compound, space group, case, functional, electronic density of states near the Fermi level (within about 0.2 eV) [states/eV per atom]
Hf2TiS2Se4, P3m1, -3% biaxial strain in the (0001) plane, MGGAC, 0.073